{"compound": "BaZn", "space_group": "P6_3/mmc", "system": "(10-10) slab, 12.0 Å film", "method": "r²SCAN", "specific surface energy [J m⁻²]": 0.59}
{"compound": "Nb4GaSb2", "space_group": "I4/mcm", "system": "(101) surface, 11.2 Å film", "method": "PBEsol", "specific surface energy [J m⁻²]": 1.95}
{"compound": "RuIr2Co2", "space_group": "P-3m1", "system": "(10-10) surface, 6.9 Å film", "method": "r²SCAN", "remark": "doubtful: it includes the strain energy of another functional's geometry", "specific surface energy [J m⁻²]": 2.89}
{"compound": "Ca3AgIn2", "space_group": "P4/mmm", "system": "(110) surface, 5.2 Å film", "method": "vdW-DF3-opt2", "remark": "doubtful: it includes the strain energy of another functional's geometry", "specific surface energy [J m⁻²]": 0.71}
{"compound": "Y3Ru2Ge4", "space_group": "C2/m", "system": "(010) surface, 4.3 Å film", "method": "r²SCAN", "specific surface energy [J m⁻²]": 1.53}
{"compound": "MgCd4O5", "space_group": "I4/m", "system": "(001) surface, 6.9 Å film", "method": "HSE06", "specific surface energy [J m⁻²]": 0.64}
{"compound": "Pt3Ni4", "space_group": "R-3m", "system": "(11-20) surface, 4.0 Å film", "method": "MEAM (force field)", "specific surface energy [J m⁻²]": 1.86}
{"compound": "MgGa2", "space_group": "P6_3/mmc", "system": "(0001) slab, 6.8 Å film", "method": "r²SCAN", "remark": "doubtful: the cells may differ in a second way, such as a distortion that only some of them made, so their differences needn't come from the stated change", "specific surface energy [J m⁻²]": 1.42}
{"compound": "Pt2NiCu3", "space_group": "C2/m", "system": "(100) surface, 3.9 Å film", "method": "EAM (force field)", "specific surface energy [J m⁻²]": 2.61}
{"compound": "SrRh2Sn2", "space_group": "I4/mmm", "system": "(101) slab, 12.3 Å film", "method": "PBEsol", "specific surface energy [J m⁻²]": 1.28}
{"compound": "MgCdS2", "space_group": "Pna2_1", "system": "(010) slab, 8.1 Å film", "method": "HSE12", "remark": "doubtful: it includes the strain energy of another functional's geometry", "specific surface energy [J m⁻²]": 0.48}
{"compound": "Mg2ZnS2Se", "space_group": "Cmc2_1", "system": "(110) slab, 12.0 Å film", "method": "LDA", "specific surface energy [J m⁻²]": 0.57}
{"compound": "dibarium nitride (Ba2N)", "space_group": "R-3m", "system": "(10-11) slab, 10.1 Å film", "method": "PBEsol", "specific surface energy [J m⁻²]": 0.29}
{"compound": "Zr3IrNi2Zn3", "space_group": "P-62m", "system": "(10-10) slab, 6.1 Å film", "method": "SevenNet-l3i5 (machine-learned potential)", "specific surface energy [J m⁻²]": 1.50}
{"compound": "lanthanum vanadite (LaVO3)", "space_group": "Pnma", "system": "(100) slab, 5.5 Å film", "method": "PBEsol", "remark": "not the ground state", "specific surface energy [J m⁻²]": 1.23}
{"compound": "La6AgIn5", "space_group": "Cmmm", "system": "(100) slab, 8.2 Å film", "method": "PBEsol", "specific surface energy [J m⁻²]": 0.86}
{"compound": "Hf2Ti3Ge4", "space_group": "P2_1/c", "system": "(010) slab, 6.8 Å film", "method": "r²SCAN", "specific surface energy [J m⁻²]": 2.19}
{"compound": "CaBe2Ge2-type ThCo2P2", "system": "(100) slab, 8.0 Å film", "method": "LDA", "remark": "doubtful: it includes the strain energy of another functional's geometry", "specific surface energy [J m⁻²]": 1.83}
{"compound": "gold (Au)", "space_group": "C2/m", "system": "(110) slab, 9.9 Å film", "method": "rMS-RPBEl", "remark": "doubtful: it includes the strain energy of another functional's geometry", "specific surface energy [J m⁻²]": 0.69, "experiment": "Au (Fm-3m): mean surface energy 1.39 J/m² (at melting point)"}
{"compound": "Cd2OTe", "space_group": "I-42d", "system": "(110) slab, 8.2 Å film", "method": "PBEsol", "specific surface energy [J m⁻²]": 0.42}
{"compound": "HfO2", "space_group": "C2/m", "system": "(100) surface, 10.3 Å film", "method": "OFR2", "remark": "doubtful: it includes the strain energy of another functional's geometry", "specific surface energy [J m⁻²]": 1.18}
{"compound": "Ca2ZrO4", "space_group": "Pbam", "system": "(010) slab, 19.6 Å film", "method": "HSE06", "specific surface energy [J m⁻²]": 1.16}
{"compound": "InAl3As2Sb2", "space_group": "R3m", "system": "(11-20) slab, 10.6 Å film", "method": "LDA", "remark": "doubtful: it includes the strain energy of another functional's geometry", "specific surface energy [J m⁻²]": 0.69}
{"compound": "RhAsP", "space_group": "P2_1", "system": "(100) slab, 16.2 Å film", "method": "rev-vdW-DF2", "remark": "doubtful: it includes the strain energy of another functional's geometry", "specific surface energy [J m⁻²]": 1.28}